## C6H12Br2N4NiO2 (space group P21/c)
r²SCAN+rVV10 shifted to the HSE06 gap results
refractive index at 589 nm (at 33° from c): 1.66
refractive index at 589 nm (along b): 1.67
refractive index at 589 nm (at 39° from a): 1.72

## C8H6CuN8 (space group C2/c)
r²SCAN+rVV10 shifted to the HSE06 gap results
refractive index at 589 nm (at 46° from a): 1.66
refractive index at 589 nm (along b): 1.68
refractive index at 589 nm (at 42° from c): 1.81

## Li₃TbBi₂S₆ (space group C2/m)
r²SCAN shifted to the HSE06 gap results
refractive index at 589 nm (perpendicular to the ab plane): 2.92
refractive index at 589 nm (along a): 3.11
refractive index at 589 nm (along b): 3.12

## IrSe₂F (space group R3m)
r²SCAN shifted to the HSE06 gap+SOC results
refractive index at 589 nm (across c): 3.87
refractive index at 589 nm (along c): 2.76

## Cs₂SrNb₂O₇ (space group C2/m)
r²SCAN shifted to the HSE06 gap results
refractive index at 589 nm (nearly perpendicular to the bc plane): 2.07
refractive index at 589 nm (along b): 2.09
refractive index at 589 nm (at 3° from c): 2.14

## C₁₀H₂₀Cl₂N₂O₂Si₂ (space group P2₁/c)
r²SCAN+rVV10 shifted to the HSE06 gap results
refractive index at 589 nm (at 22° from c): 1.60
refractive index at 589 nm (along b): 1.70
refractive index at 589 nm (at 34° from a): 1.72

## BaCo₂P₂ (space group P3₂21)
r²SCAN shifted to the HSE06 gap results
refractive index at 589 nm (across c): 3.08
refractive index at 589 nm (along c): 3.00

## CuMn₂Br₅ (space group Cm)
r²SCAN+U+rVV10 shifted to the HSE06 gap results
refractive index at 589 nm (at 7° from a): 1.81
refractive index at 589 nm (nearly perpendicular to the ab plane): 1.89
refractive index at 589 nm (along b): 1.91

## IrCl6F2 (space group P21/c)
r²SCAN+rVV10 shifted to the HSE06 gap results
refractive index at 589 nm (at 34° from c): 1.99
refractive index at 589 nm (along b): 2.17
refractive index at 589 nm (at 53° from a): 3.21

## livingstonite (HgSb₄S₈)
r²SCAN+rVV10 shifted to the HSE06 gap results
refractive index at 589 nm (nearly perpendicular to the bc plane): 3.49
refractive index at 589 nm (at 7° from c): 3.94
refractive index at 589 nm (along b): 4.18

## C₈H₂₂MnSi₂ (space group P1̄)
r²SCAN+rVV10 shifted to the HSE06 gap results
refractive index at 589 nm (at 5° from b): 1.67
refractive index at 589 nm (at 29° from c): 1.68
refractive index at 589 nm (at 14° from a): 1.71

## SnIrSe (space group P2₁/c)
r²SCAN shifted to the HSE06 gap results
refractive index at 589 nm (nearly perpendicular to the ab plane): 4.36
refractive index at 589 nm (along b): 4.97
refractive index at 589 nm (at 9° from a): 5.06

## TlThCl₅ (space group Immm)
r²SCAN+rVV10 shifted to the HSE06 gap results
refractive index at 589 nm (along a): 1.71
refractive index at 589 nm (along b): 1.72
refractive index at 589 nm (along c): 1.76

## RbAuP (space group Cmce)
r²SCAN+rVV10 shifted to the HSE06 gap results
refractive index at 589 nm (along a): 3.41
refractive index at 589 nm (along b): 2.63
refractive index at 589 nm (along c): 3.13

## C₄H₁₆Ga₂MnN₄S₄ (space group C2/c)
r²SCAN+rVV10 shifted to the HSE06 gap results
refractive index at 589 nm (along b): 1.88
refractive index at 589 nm (at 25° from a): 1.88
refractive index at 589 nm (at 14° from c): 1.94

## barium tetratitanate (BaTi₄O₉) (space group Pmmn)
r²SCAN shifted to the HSE06 gap results
refractive index at 589 nm (along a): 2.22
refractive index at 589 nm (along b): 2.23
refractive index at 589 nm (along c): 2.28
lab value: refractive index 2.41 (orthorhombic, at 589 nm, middle principal value)

## TiMoF₆ (space group C2/m)
r²SCAN+U shifted to the HSE06 gap results
refractive index at 589 nm (at 62° from c): 1.52
refractive index at 589 nm (along b): 1.53
refractive index at 589 nm (at 17° from a): 1.54

## Rb₄TiO₄ (space group P1̄)
r²SCAN shifted to the HSE06 gap results
refractive index at 589 nm (at 26° from c): 1.72
refractive index at 589 nm (at 6° from b): 1.73
refractive index at 589 nm (at 32° from a): 1.74

## Tl₂US₂Br₄ (space group C2/m)
r²SCAN+rVV10 shifted to the HSE06 gap results
refractive index at 589 nm (along b): 2.32
refractive index at 589 nm (at 27° from c): 2.37
refractive index at 589 nm (at 11° from a): 2.56

## Cs₂HBO₂ (space group Cmc2₁)
r²SCAN shifted to the HSE06 gap results
refractive index at 589 nm (along a): 1.72
refractive index at 589 nm (along b): 1.69
refractive index at 589 nm (along c): 1.69

## strontium chromite (SrCrO₃) (space group P4/mbm)
r²SCAN+U shifted to the HSE06 gap results
refractive index at 589 nm (across c): 2.97
refractive index at 589 nm (along c): 3.29

## C13H13NO3 (space group P-1)
r²SCAN+rVV10 shifted to the HSE06 gap results
refractive index at 589 nm (at 28° from a): 1.52
refractive index at 589 nm (at 40° from c): 1.95
refractive index at 589 nm (at 47° from b): 2.02

## Ca₅Co₂Sc₂O₁₂ (space group C2)
r²SCAN+U shifted to the HSE06 gap results
refractive index at 589 nm (at 28° from c): 2.12
refractive index at 589 nm (along b): 2.19
refractive index at 589 nm (at 33° from a): 2.33

## TlFe₂Cl₆ (space group C2)
r²SCAN+U+rVV10 shifted to the HSE06 gap results
refractive index at 589 nm (at 39° from a): 1.93
refractive index at 589 nm (at 46° from c): 1.97
refractive index at 589 nm (along b): 2.02

## Li₂MgPd₃O₈ (space group R3̄m)
r²SCAN shifted to the HSE06 gap results
refractive index at 589 nm (across c): 2.62
refractive index at 589 nm (along c): 2.42

## RaGa2Te4 (space group I422)
r²SCAN+rVV10 shifted to the HSE06 gap results
refractive index at 589 nm (across c): 2.96
refractive index at 589 nm (along c): 3.29

## CaYCr₂O₈ (space group F222)
r²SCAN+U shifted to the HSE06 gap results
refractive index at 589 nm (along a): 1.21
refractive index at 589 nm (along b): 1.11
refractive index at 589 nm (along c): 0.44

## K₂UWO₆ (space group I4/mmm)
r²SCAN+U shifted to the HSE06 gap results
refractive index at 589 nm (across c): 2.75
refractive index at 589 nm (along c): 2.32

## K₂YPuS₄ (space group P2/m)
r²SCAN+rVV10 shifted to the HSE06 gap results
refractive index at 589 nm (nearly perpendicular to the ab plane): 2.13
refractive index at 589 nm (at 4° from a): 2.39
refractive index at 589 nm (along b): 2.44

## NaBaCrCl₆ (space group P312)
r²SCAN+U+rVV10 shifted to the HSE06 gap results
refractive index at 589 nm (across c): 1.77
refractive index at 589 nm (along c): 1.78

## CsSnPS₄ (space group Pnma)
r²SCAN+rVV10 shifted to the HSE06 gap results
refractive index at 589 nm (along a): 2.48
refractive index at 589 nm (along b): 2.61
refractive index at 589 nm (along c): 2.68

## Pb₂PtF₈ (space group C2/m)
r²SCAN shifted to the HSE06 gap results
refractive index at 589 nm (at 28° from a): 1.78
refractive index at 589 nm (along b): 1.87
refractive index at 589 nm (at 60° from c): 1.88